When GeBPO5 [P21/c] (no spin) is calculated with r2SCAN+rVV10, the formation enthalpy is -2.2 eV/atom.

We ran r2SCAN+U on tetragonal FeZrO$_{4}$ [I4/mcm] and found that its volume per atom is 10 Å3/atom.

We ran G0W0 from HSE06 on tetragonal Na$_{4}$CdOF$_{4}$ [P4/mmm] and found that its minimum direct energy gap E$_{g}$ from HSE06-based G₀W₀ is 5.07 eV and its excess of the smallest direct quasiparticle bandgap over the fundamental one in one-shot GW from HSE06 is 2.04 eV.

We ran DFT-r2SCAN on triclinic Ca$_{3}$IrO$_{5}$ [P$\bar{1}$] (remark: the magnetic order is undecided) and found that its magnetization M is 0.1 Bohr magnetons per atom.

We ran HSE06+D3 on V2OCl4 [C2/m] and found that its largest atomic magnetic moment is 1.40 Bohr magnetons, its magnetization is 0.00 T and its energy gain of the FM state over the most stable alternative spin configuration is -7 meV per magnetic atom.

When monoclinic Cu$_{2}$NiCl$_{6}$ [C2/m] is calculated with r2SCAN+U, the bulk modulus K is 24 GPa.

When Fe2Co3In [P-3m1] is calculated with DFT-r2SCAN, the largest atomic magnetic moment is 3.03 Bohr magnetons, the magnetization is 1.57 T, the unsigned degree of spin polarisation at E$_{F}$ is 8 % and the energy gain of the FM state over the most stable alternative spin configuration is 86 meV per magnetic atom.

When tetragonal HfAs [I4$_{1}$md] is calculated with a learned potential, on a structure that the potential relaxed and DFT didn't, the equilibrium volume V$_{0}$ from ML force field relaxation only (no DFT relaxation) is 19.65 Å3/atom, the energy of formation ΔE$_{f}$ from a machine-learned interatomic potential at the geometry optimized with that potential rather than DFT is -1.067 eV/atom and the MLP-predicted formation energy with respect to competing phases for a structure relaxed by the MLP only, without DFT is 117 meV/atom.

When monoclinic In$_{4}$C$_{3}$PH$_{11}$F$_{12}$ [Cm] is calculated with DFT-r2SCAN, the volume per atom is 12 Å3/atom.

When YHf3N3 [Pnnm] is calculated with DFT-r2SCAN, the volume per atom is 14 Å3/atom.

We ran DFT-r2SCAN on monoclinic EuPtTiTe$_{5}$ [Cm] (remark: the magnetic order is undecided) and found that its magnetization M is 0.9 Bohr magnetons per atom.

We ran DFT-r2SCAN on orthorhombic Nb$_{2}$MnCoSi$_{2}$ [Pmc2$_{1}$] and found that its energy of the FM state above the lowest magnetic order (collinear or noncollinear) is 32 meV per magnetic atom.